Formula	Space group	System	Theory	Specific surface energy [J/m²]
HgGeNAs	P3m1	(11-20) surface, 7.7 Å film	PET-OMat-S (machine-learned potential)	0.3